O1 Zn1 (P6_3mc, hexagonal), Al replacing Zn at a screw-type threading dislocation with a c-type Burgers vector, Burgers vector [0001], line along [0001], lowest core structure found, one defect per 10.4 Å of line
functional: r²SCAN
d_NN(Al) at the dislocation core, q = +1: 1.75 Å
Löwdin charge on Al at the dislocation core in charge state +1: 1.01 e
distance of the lowest-energy site from the dislocation core centre, charge state +1: 2.8 Å
excess Voronoi volume of its most stable site in the clean dislocation core, for charge state +1: -9.1 %